DFT results

ωB97X-D3(BJ) predicts that the product complex of the gas-phase abstraction Si(CH3)3(N(CH3)2) + F → Si(CH2)(CH3)2(N(CH3)2) + HF (calculated as a doublet) has a C–H distance (bond broken in the reaction) of 3.03 Å, a MBO of the C–H bond that breaks in the reaction of 0.00, a d(F–H) for the bond formed by the reaction of 0.98 Å and a F-H Mayer bond order (bond formed by the reaction) of 0.83.

ωB97X-D3(BJ) predicts that the transition state of the gas-phase abstraction Ir(Me-amd)(CO)2 + CH3 → Ir(CH3NC(CH2)NCH3)(CO)2 + CH4 (doublet path; Me-amd: N,N'-dimethylacetamidinate) has an interatomic distance R(C-H) of the cleaving bond of 1.30 Å, a Mayer bond index of the breaking C···H bond of 0.55, a distance between the C and H atoms of the bond being made of 1.39 Å and a Mayer bond order (MBO) of the C–H bond being formed of 0.50.

ωB97X-D3(BJ) predicts that the transition state of the gas-phase abstraction Ru(Me-amd)2(CO)2 + CH3 → Ru(CH3NC(CH3)NCH2)(Me-amd)(CO)2 + CH4 (doublet path; Me-amd: N,N'-dimethylacetamidinate) has an interatomic distance R(C-H) of the cleaving bond of 1.26 Å, a Mayer bond index of the breaking C···H bond of 0.63, a distance between the C and H atoms of the bond being made of 1.49 Å and a Mayer bond order (MBO) of the C–H bond being formed of 0.41.

ωB97X-D3(BJ) gives the transition state of the gas-phase abstraction V(N(CH3)2)4 + H → V(CH3NCH2)(N(CH3)2)3 + H2 (triplet path) an interatomic distance R(C-H) of the cleaving bond of 1.24 Å, a Mayer bond index of the breaking C···H bond of 0.64, a hydrogen–hydrogen separation in the developing bond of 1.10 Å and a Mayer bond index of the incipient H–H bond of 0.31.